| Formula | Space group | Case | Theory | Remark | Result |
|---|---|---|---|---|---|
| Sc-doped GaAs (F-43m, 6.25% of Ga sites substituted, 1.4×10²¹ cm⁻³) | - | neutral dopants on a regular lattice, r2SCAN cell of the dopant-free crystal, SOC off | HSE06 on r²SCAN geometries | not checked against measurements | mean energy of the lowest Sc d level in the conduction band (above the valence band edge) 2.57 eV; bottom of the lowest Sc d level in the conduction band (above the valence band edge) 2.11 eV; top of the lowest Sc d level in the conduction band (above the valence band edge) 2.74 eV; filling of the lowest Sc d level in the conduction band 0.0 %; share on Sc of the lowest Sc d level in the conduction band 50 % |
| Si(100)-(2×1), with one H on each dimer atom | - | etch step H2O2(g) → H2O (near the surface, with no covalent bond to it) + O (on the site's neighbour Si and a further Si), with the surface's Si-Si parted (the first reaction of H2O2 near the Si-Si back bond of (*Si)2(*SiH)SiH; biaxially strained by -2%), 1.14 nm² cell | rev-vdW-DF2//r²SCAN+rVV10 | r2SCAN+rVV10 missed its lab check on barriers; another bond may react more easily | activation barrier (from the adsorbed state) 0.59 eV; transition-state energy (relative to the separated reactants) 0.34 eV; overall barrier (largest rise from any state to a later one) 0.59 eV |
| monoclinic HfO2 | P2_1/c | substitutional strontium impurity at the hafnium site neighboring a substitutional tantalum impurity at the hafnium site, most stable geometry for each charge state | HSE06 | its two charges lie on unlike sites or axes; not checked against measurements | transition level above valence band (0/-1) 0.93 eV; pressure coefficient of the transition level's height above the valence band (0/-1) -2 meV/GPa; pressure coefficient of the transition level's depth below the conduction band (0/-1) 3 meV/GPa |
| breaking of the Si-O bond in a cluster model of SiO2, Si(OSiH3)F2-OSiH3, on reaction with H2F3⁻ in the aqueous phase | - | explicit solvation by 3 further H2O, 1 mol dm⁻³ etchant, by an associative mechanism | ωB97M-V/SMD//B3LYP-D4 | this method missed its lab check | Gibbs energy of the third intermediate relative to the separated reactants (adduct, 25 °C) -6.7 kJ/mol |
| H-covered Si(001)-2×1 | - | neutral Sb atom on Si's site, 2.36 nm² cell | r²SCAN+rVV10 | this method missed its lab check; a state is metallic, and so sensitive to the k-mesh | segregation energy from the ninth atomic layer to the top atomic layer (negative if favourable) 0.35 eV; segregation energy from the ninth atomic layer to the second atomic layer (negative if favourable) -0.07 eV; segregation energy from the ninth atomic layer to the third atomic layer (between the dimer rows) (negative if favourable) -0.06 eV; segregation energy from the ninth atomic layer to the third atomic layer (under a dimer row) (negative if favourable) 0.10 eV; segregation energy from the ninth atomic layer to the fourth atomic layer (between the dimer rows) (negative if favourable) -0.07 eV; segregation energy from the ninth atomic layer to the fourth atomic layer (under a dimer row) (negative if favourable) 0.15 eV |
| monoclinic ZrO2 | - | substitutional magnesium impurity at the zirconium site neighboring a substitutional silicon impurity at the zirconium site, charge -1, spin 1/2, about C1 symmetry, nucleus: O with 1 Si at 1.60 Å, 1 Zr at 2.10 Å and 1 Mg at 2.18 Å, 2.7 Å from the atom with the most spin | HSE06 | this charge is never the stable one | isotropic ¹⁷O hyperfine coupling a -5.55 MHz; axial ¹⁷O hyperfine coupling b (A∥ = a + 2b) -5.03 MHz; quadrupole coupling eQVzz/h of ¹⁷O -3.07 MHz; field-gradient asymmetry η 0.64; net spin on the atom (in its Voronoi cell) 0.026 electrons; net s spin on the atom (in its PAW sphere) 0.001 electrons |
| θ-Al2O3 | C2/m | diffusion of interstitial nickel, path: the lowest for long-range travel along one line, charge 0 | r2SCAN | not checked against measurements | migration barrier 0.44 eV; migration volume (positive if pressure raises the barrier) -0.8 Å³; slope of the migration barrier with tensile biaxial strain in the (001) plane 37 meV/%; slope of the migration barrier with tensile strain under uniaxial stress along [100] -8 meV/% |
| amorphous In-Ga oxide (In:Ga = 2:1) | - | In atom (bonded to 6 O; 3.90 Å from the defect) at an O vacancy (charge 0; the missing O was bonded to 1 In and 2 Ga; nearest metals Ga at 1.5 Å, In at 2.1 Å, Ga at 2.1 Å, In at 3.0 Å and In at 3.5 Å) | LAK on r²SCAN geometries | such values missed their lab check, which had only other elements; a learned potential made the glass | quadrupole coupling C_Q of ¹¹⁵In -119 MHz |
| a-InGaZnO (In:Ga:Zn = 2:1:2) | - | O atom (bonded to 2 In, 1 Ga and 1 Zn; 3.53 Å from the defect) at interstitial H (charge -1; as a hydroxyl; nearest metals Zn at 2.6 Å, Zn at 2.7 Å, In at 2.7 Å, Ga at 3.0 Å and Zn at 3.2 Å) | HSE06 on r²SCAN geometries | such values missed their lab check; a learned potential made the glass; it may ionize in a larger cell; metals trap two of the electrons, and in HSE06 such forms are almost never as stable as charge +1; includes a lasting rearrangement of the glass | quadrupole coupling C_Q of ¹⁷O -3.07 MHz |
| a-Ga-Zn-O (cation ratio Ga:Zn = 1:1) | - | O atom (bonded to 1 Ga and 2 Zn at 1.83 to 1.98 Å), non-defective cell, melt-quench realization 4 | HSE06 on r²SCAN geometries | such values missed their lab check; a learned potential made the glass | quadrupole coupling C_Q of ¹⁷O 5.03 MHz |
| TiB2 | P6/mmm | AlB2-type, (0001)[2-1-10] shear, other stress components relaxed | r2SCAN | - | volume change (at 1.4% shear strain) 0.0 %; volume change (at 3.5% shear strain) 0.1 %; volume change (at 7% shear strain) 0.6 %; volume change (at 10.5% shear strain) 1.4 %; volume change (at 14% shear strain) 2.4 %; volume change (at 17.5% shear strain) 3.6 % |
| amorphous InGaZnO4 with 6.9 OH per nm² | - | band of the bend of OH bonded to Ga (mixed with the bend of OH bonded to two Zn; the higher in wavenumber of 2 such; one mode per cell) at the reacting site after the step O-HfCl3* + H2O → O-HfCl2(OH)* + HCl (earlier: HfCl4 binds at O-H and loses Cl as HCl), 1.2 nm² cell | PBEsol | such values missed their lab check in r2SCAN+rVV10; one small patch, and a learned potential made the glass; other bonds also changed, which the equation doesn't show; the product may have lower forms | harmonic wavenumber 1009 cm-1 |
| GaAs | F-43m | Li occupying an interstitial site at an APB on the (110) plane, boundary laterally shifted from the ideal geometry, q = +1, referenced to the defect's lowest-energy bulk site | r²SCAN (VASP) | not checked against measurements | site energy (7.1 Å from the fault's middle, beside 4 As) 0.007 eV; site energy (9.0 Å from the fault's middle, beside 4 Ga and 6 As) 0.129 eV |
| Al(N(CH3)2)2Cp on the Al-terminated NiAl(100) surface | - | - | rev-vdW-DF2 | an adsorbate's ring lies on the surface, and has nearly left its metal | shortest bond from adsorbate Al to surface Al 2.74 Å; shortest bond from adsorbate Al to surface Ni 2.75 Å; shortest bond from adsorbate N to surface Al 2.02 Å; shortest bond from adsorbate C to surface Al 2.03 Å; Al-N bond length within the adsorbate 1.98 Å; longest C-N bond length within the adsorbate 1.49 Å |
| cubic Y2O3 | Ia-3 | substitutional nitrogen impurity at the oxygen site neighboring a vacancy on the yttrium sublattice, charge -1, spin 1/2, on the Y site with 6 O at a mean 2.28 Å, about C1 symmetry, nucleus: Y with 5 O at 2.21 to 2.34 Å and 1 N at 2.55 Å, 2.55 Å from the atom with the most spin | PBEsol on HSE06 geometries | this charge is never the stable one; the isotropic part lacks core polarization | isotropic ⁸⁹Y hyperfine coupling a 5.55 MHz; axial ⁸⁹Y hyperfine coupling b (A∥ = a + 2b) -0.41 MHz |
| O-covered Mo(110) (0.50 ML, threefold sites, 2×1) | - | surface Mo atom (bonded to O and 10 Mo, and to Cl of the adsorbate; 1.0 Å below the adsorbate-free surface's top heavy atom; one of 2 alike) beside intact adsorbed HfCp2Cl2, surface coverage 0.89 nm⁻² | r²SCAN+rVV10 | - | bond length Mo-O 2.20 Å; shortest bond length Mo-Mo 2.56 Å; longest bond length Mo-Mo 3.28 Å; bond length Mo-Cl (to the adsorbate) 2.62 Å |
| amorphous In-Ga-Zn oxide (In:Ga:Zn = 2:3:1) | - | O atom (neighbours Ga at 1.78 Å (which has 4 O), In at 2.05 Å (5 O), In at 2.18 Å (6 O)), defect-free, quenched sample 5, 1 eV broadening, energy scale calibrated to ZnO's measured peak | r²SCAN with a full core hole | not checked against measurements; a learned potential made the glass | peak cross-section of the O K-edge absorption (1st of 3 peaks) 1.05 Mb; peak cross-section of the O K-edge absorption (2nd of 3 peaks) 0.73 Mb; peak cross-section of the O K-edge absorption (3rd of 3 peaks) 0.62 Mb |
| a-LaAlO3 | - | one H2 molecule | r²SCAN on r²SCAN+rVV10 geometries | not checked against measurements; a learned potential made the glass; for the intact gas, which may also react with the glass; in some cells the gas reacts beyond the saddle, or a lower site may be missing, or a lower path may be missing, or a structure isn't fully relaxed | barrier to diffusion (highest point of the easiest path through the glass, relative to the lowest site, median over 5 cells) 1.24 eV |
| amorphous indium zinc oxide (5:1 In:Zn) with one O replaced by Cl | - | - | HSE06 (relaxed in HSE06) | a learned potential made the glass; not checked against measurements; the sites that gave a value needn't be typical; some of the neutral vacancies are shallow in r2SCAN, and may ionise in a larger cell | standard deviation over sites of the Fermi level, counted upwards from the conduction band minimum, at which the ion takes two electrons and parts into a neutral O vacancy and a distant ion (charge +1) 0.51 eV |
| Al(CH3CH(CH2)CH3)3 adsorbed on Al-terminated RuAl(100) precovered with 14.9 Al per nm² | - | supercell area of 1.61 nm² | RPBE//rev-vdW-DF2 | the same calculation in rev-vdW-DF2 missed its lab check on clean surfaces; an adsorbed state may be short-lived; the layer is metastable; the clean surface was searched harder than the layer; it binds differently on the clean surface | change in adsorption energy from the clean surface (positive if weaker) 0.23 eV |
| reaction 2 Ni(EtCp)2(g) + SiH2I2(g) → Ni2Si(s) + 4 cyclo[C(CHCH3)CHCHCHCH](g) + 3 H2(g) + I2(g) | - | - | r²SCAN+rVV10//rev-vdW-DF2 | this method missed its lab check, putting depositions too far uphill | electronic reaction energy 3.84 eV; reaction free energy with each gas at 1 bar (200 °C) -0.06 eV; reaction free energy with each gas at 1 bar (300 °C) -0.74 eV; reaction free energy with each gas at 1 bar (400 °C) -1.43 eV |
| vacant Si site near the interface of Al2O3 on 4H-SiC(0001) | - | Al2O3/4H-SiC(0001) (Si face) interface 1, site in the 4H-SiC 5.9 Å from the interface, 4 C neighbours | r2SCAN | one site in one model; one charge is only metastable; the same calculation in HSE06 missed its lab check | transition level above valence band of 4H-SiC (-3/-4) 2.82 eV |
| the reaction SiCl3I* → SiCl3* + I* on Mo/Si-terminated tetragonal MoSi2(110) | - | - | rev-vdW-DF2 | - | Si-I distance in the transition state (breaking bond) 2.90 Å; magnitude of the transition state's imaginary frequency (rigid slab) 32 cm-1; net Bader charge on the adsorbate in the transition state -0.96 e; zero-point correction to the forward barrier -0.01 eV |
| gaseous InBr3(C2H4) | - | name: tribromo(ethylene)indium | binary-encounter-Bethe (BEB) theory on G0W0 levels//ωB97X-D3(BJ) | not checked against measurements | electron-impact ionization rate coefficient (Maxwellian electrons, kT = 2 eV) 6.9e-16 m³/s; electron-impact ionization rate coefficient (Maxwellian electrons, kT = 3 eV) 5.7e-15 m³/s; electron-impact ionization rate coefficient (Maxwellian electrons, kT = 5 eV) 3.6e-14 m³/s; electron-impact ionization rate coefficient (Maxwellian electrons, kT = 10 eV) 1.7e-13 m³/s |